Computed values

outward hopping of C atoms at the Al-terminated (001) facet of θ-CuAl2, 1.4 C/nm², most stable site at 2.15–5 Å depth → most stable site at depth ≤ 2.15 Å | rev-vdW-DF2 + harmonic transition-state theory (remark: not checked against measurements) | log10 k (k in s⁻¹) at 200 °C 7.2 | log10 k (k in s⁻¹) at 300 °C 8.2 | log10 k (k in s⁻¹) at 400 °C 9.0
CHC(O)O adsorbed on Rh(100) | rev-vdW-DF2 | nearest-neighbour C_ads–Rh_surf distance 2.04 Å | nearest-neighbour O_ads–Rh_surf distance 2.08 Å | C-H bond length of the adsorbed species 1.10 Å | C–C bond length in the adsorbate 1.48 Å | r_max(C–O), adsorbate-internal bonds 1.40 Å
amorphous InGaZnO_x (In/Ga/Zn molar ratio 2/3/1), 36 Ga atoms, melt-quench model no. 4, without defects | DFT-r2SCAN (remark: such values missed their lab check; a learned potential made the glass) | mean absolute ⁷¹Ga quadrupolar coupling constant C_Q over all sites 13.6 MHz | average absolute nuclear quadrupole coupling constant (C_Q) of ⁷¹Ga for the 24 sites with 4-fold oxygen coordination 13.7 MHz | average absolute nuclear quadrupole coupling constant (C_Q) of ⁷¹Ga for the 10 sites with 5-fold oxygen coordination 13.7 MHz
amorphous phase of As2Se3, reaction As-Se + NH3 → As-NH2 + H-Se of one molecule with one As-Se bond, average of 3 typical bonds | rev-vdW-DF2 on r²SCAN+rVV10 geometries (remark: barely checked against measurements; a learned potential made the glass; probably about 0.2 eV too low, to judge by coupled cluster on molecules; at some sites the attacked bond doesn't fully break; a higher saddle may lie on the way; at some sites a higher saddle may lie on the way) | saddle-point energy (isolated molecule + pristine glass taken as zero) 1.34 eV
anatase TiO2 [I41/amd], aluminum–yttrium complex (AlTi–YTi), global-minimum configuration found for each charge state | DD-r²SCAN (remark: its two charges lie on unlike sites or axes; not checked against measurements) | transition level (0/−2) above Ev 1.34 eV | pressure derivative of the (0/-2) level position above the valence-band maximum -8 meV/GPa | pressure coefficient of the depth of the (0/-2) charge transition level below the conduction band edge 6 meV/GPa
a-Ga-Zn-O (cation ratio Ga:Zn = 1:5), Zn atom (bonded to 4 O at 1.95 to 2.00 Å), melt-quench model no. 7, without defects | DFT-r2SCAN (remark: such values missed their lab check; a learned potential made the glass) | C_Q(⁶⁷Zn) -15.9 MHz | asymmetry ηQ of the quadrupole coupling tensor 0.65
amorphous Ga-Zn oxide (Ga:Zn = 1:1), O atom (bonded to 1 Ga and 3 Zn; to 1 Ga and 2 Zn without the defect; 3.10 Å from the defect) at interstitial H (charge -1; as H on metal; nearest metals Zn at 1.6 Å, Zn at 1.7 Å, Ga at 2.8 Å, Ga at 3.3 Å and Zn at 3.4 Å) | DFT-r2SCAN (remark: such values missed their lab check; a learned potential made the glass; usually not the lowest form at this charge; includes a lasting rearrangement of the glass; the sign means little, as η is near 1) | ¹⁷O quadrupolar coupling constant C_Q -2.39 MHz | asymmetry ηQ of the quadrupole coupling tensor 0.95
a-In-Zn-O (cation ratio In:Zn = 1:1), O atom (bonded to 4 Zn; 3.24 Å from the defect) at an O vacancy holding one H (charge +1; as H on metal; the missing O was bonded to 1 In and 3 Zn; nearest metals In at 1.8 Å, Zn at 2.1 Å, Zn at 2.3 Å, Zn at 3.1 Å and Zn at 3.3 Å) | DFT-r2SCAN (remark: not checked against measurements; a learned potential made the glass; includes a lasting rearrangement of the glass; without the cell's charged background, about 0.2 eV higher per unit of positive charge; with the core hole its sign may differ) | ΔEB(O 1s, initial state) with respect to the pristine-film O average 0.00 eV | initial-state contribution to the O 1s binding energy shift, referenced to the same atom with no defect present 0.07 eV
AlN(10-10), with one NH2 on each top Al and one H on each top N, band of the rock of CH3 bonded to N (the 2nd highest in wavenumber of 3 such; 3 modes per cell) at the reacting site after the step N-H* + Hf(NMe2)4 → N-Hf(NMe2)3* + HNMe2, 0.9 nm² cell | DFT-PBEsol (remark: not checked against measurements; the product may have lower forms; rough, from few k-points) | IIR per cell (in-plane, x + y) 82 km/mol
a-In-Zn-O (cation ratio In:Zn = 1:2), O atom (of a hydroxyl; neighbours Zn at 1.95 Å (which has 4 O), Zn at 1.99 Å (4 O), Zn at 2.04 Å (4 O); H at 1.030 Å; 1.03 Å from the defect) at interstitial H (charge +1; as a hydroxyl; nearest metals Zn at 2.4 Å, Zn at 2.6 Å, Zn at 2.6 Å, Zn at 2.6 Å and Zn at 2.7 Å) | LAK with a full core hole on r²SCAN geometries (remark: such values missed their lab check; a learned potential made the glass; the structure isn't a minimum in HSE06) | O K-edge onset energy relative to that of the same atom in the defect-free cell 1.32 eV | O K-edge NEXAFS centroid shift referenced to the same atom without the defect 1.22 eV
I loss from adsorbed CH3CH2I to give C2H5* and I* on Mo(110) after preadsorption of 2.3 C5H5 per nm², simulation cell of 1.75 nm² in the surface plane | optB88-vdW//rev-vdW-DF2 (remark: not checked against measurements) | energy of reaction with all species adsorbed separately -2.07 eV
Si(100)-(2×1), with one H on each dimer atom, band of the Hf-O stretch of O bonded to C and Hf (one mode per cell) at the reacting site after the step Si-H* + Hf(MeCp)2Me(OMe) → Si-Hf(MeCp)2(OMe)* + CH4, 1.2 nm² cell | DFT-PBEsol (remark: not checked against measurements; the product may have lower forms) | IR intensity per cell with the field normal to the surface 0.0 km/mol
trisilylamine adsorbed on bare GaN(10-10), coverage 1.01 per nm², reacted: split into Si3NH7 (on N) and 2 × H (on Ga), 2 Si-H bonds opened | rev-vdW-DF2//r²SCAN+rVV10 (remark: not checked against measurements; other products may be lower) | reactive chemisorption energy, gas-phase reference (negative = exothermic) -4.81 eV
gas-phase ligand exchange WO2Cl2 + (CH3)2NNH2 → WO2(CH3N(CH3)NH)Cl + HCl | transition-state theory with Eckart tunneling on r²SCAN-D4//ωB97X-D3(BJ) (remark: the same calculation in ωB97M-V missed its lab check on rates) | log₁₀[k∞(100 °C)/(cm³ molec⁻¹ s⁻¹)] -16.1 | log₁₀[k∞(200 °C)/(cm³ molec⁻¹ s⁻¹)] -16.0 | log₁₀[k∞(300 °C)/(cm³ molec⁻¹ s⁻¹)] -15.8 | log₁₀[k∞(400 °C)/(cm³ molec⁻¹ s⁻¹)] -15.7
first transition state in the aqueous cleavage of the Si-O bond of Si(OH)3-OB(OH)2 (a cluster model of borosilicate glass) by water (helped by NH3), 3 further explicit waters, etchant at 1 mol/L, associative path; at this point: Si-O forms and H transfer | ωB97M-V/SMD//B3LYP-D4 | Wiberg bond index (WBI) for the Si-O bond to the departing group 0.60 | IAO charge on the central Si atom 1.91 e | IAO atomic charge on the departing O atom -0.89 e | Si-O Wiberg bond order (forming bond) 0.23
corundum (Al2O3), chlorine–zirconium complex (ClO–ZrAl), charge 0, spin 1, about C1 symmetry, nucleus: Al with 5 O at 1.77 to 2.04 Å and 1 Cl at 2.11 Å, 4.0 Å from the atom with the most spin | PBEsol on HSE06 geometries (remark: the ground state is unsure) | aluminum-27 nuclear quadrupole coupling eQV_zz/h -6.85 MHz | Voronoi spin population of the atom 0.026 electrons